Calculated properties

SnMg<sub>4</sub>Te<sub>5</sub> (Imm2) | r²SCAN | crystallographic density D<sub>x</sub> 3.958 g/cm3 | average nearest-neighbor distance 2.822 Å | unit cell dimension a 4.579 Å | cell length b 23.96 Å | c lattice constant 6.531 Å | mean distance d<sub>avg</sub> of the 4 nearest atoms from the Mg site 2.802 Å
bcc plutonium | GGA-PBEsol (remark: not the ground state) | crystallographic density D<sub>x</sub> 16.38 g/cm3 | unit cell dimension a 3.671 Å; vs expt.: density = 16.5 g/cm³ (ε, in the phase's stability range above 476 C), a = 3.638 Å (bcc, high-temperature phase, above 750 K)
ordered Hg<sub>0.6</sub>Zn<sub>0.4</sub>S (R3m) | r²SCAN | crystallographic density D<sub>x</sub> 6.347 g/cm3 | average nearest-neighbor distance 2.430 Å | unit cell dimension a 4.015 Å | c lattice constant 50.20 Å | mean distance d<sub>avg</sub> of the 4 nearest atoms from the S site 2.481 Å
C<sub>12</sub>H<sub>12</sub>I<sub>4</sub>CuN<sub>2</sub> (P-1) | r2SCAN+D3(BJ) | crystallographic density D<sub>x</sub> 2.983 g/cm3 | average nearest-neighbor distance 1.347 Å | unit cell dimension a 6.918 Å | cell length b 7.701 Å | c lattice constant 8.803 Å | mean distance d<sub>avg</sub> of the 3 nearest atoms from the I site 2.811 Å
NbSiC<sub>2</sub> (R3m) | r2SCAN+rVV10 | crystallographic density D<sub>x</sub> 4.741 g/cm3 | average nearest-neighbor distance 1.770 Å | unit cell dimension a 3.166 Å | c lattice constant 17.55 Å | mean distance d<sub>avg</sub> of the 3 nearest atoms from the Nb site 2.069 Å
Pd<sub>5</sub>Ni<sub>5</sub>Fe<sub>2</sub> (Pmmm), Pmmm configuration, 33% heteroatomic pairs | r²SCAN | crystallographic density D<sub>x</sub> 10.19 g/cm3 | average nearest-neighbor distance 2.542 Å | unit cell dimension a 3.758 Å | cell length b 3.779 Å | c lattice constant 10.75 Å
Ru2Rh2Cu2AlGa (No. 99) | GGA-PBEsol | crystallographic density D<sub>x</sub> 10.17 g/cm3 | average nearest-neighbor distance 2.540 Å | unit cell dimension a 2.950 Å | c lattice constant 11.85 Å | mean distance d<sub>avg</sub> of the 8 nearest atoms from the Rh site 2.557 Å
Co2MnGa (Pm-3m) | r²SCAN | crystallographic density D<sub>x</sub> 8.612 g/cm3 | average nearest-neighbor distance 2.472 Å | unit cell dimension a 5.719 Å
Al<sub>2</sub>Pt<sub>2</sub>La (P4/nmm) | r²SCAN | crystallographic density D<sub>x</sub> 9.947 g/cm3 | average nearest-neighbor distance 2.681 Å | unit cell dimension a 4.351 Å | c lattice constant 10.28 Å | average Pt-site bond length (first coordination sphere) 2.539 Å
Cu<sub>5</sub>In<sub>4</sub>Co (P3m1) | r²SCAN | crystallographic density D<sub>x</sub> 8.132 g/cm3 | average nearest-neighbor distance 2.640 Å | unit cell dimension a 3.019 Å | c lattice constant 21.62 Å | mean distance d<sub>avg</sub> of the 12 nearest atoms from the In site 3.074 Å
Pb<sub>3</sub>In<sub>8</sub> (C2/m) | r²SCAN | crystallographic density D<sub>x</sub> 8.366 g/cm3 | average nearest-neighbor distance 3.307 Å | mean distance d<sub>avg</sub> of the 12 nearest atoms from the Pb site 3.403 Å
Al<sub>3</sub>Np (Pm-3m), uniaxial strain ε = +4.5% along [110] | GGA-PBEsol (remark: not the ground state) | crystallographic density D<sub>x</sub> 6.904 g/cm3 | average nearest-neighbor distance 2.976 Å | minimum first-shell distance around Al 2.976 Å | maximum distance from Al to its first-shell neighbors 3.113 Å | avg. transverse strain ε<sub>T</sub> -1.040 %; vs expt.: unstrained Al3Np (Pm-3m): density = 6.817 g/cm³ (X-ray density)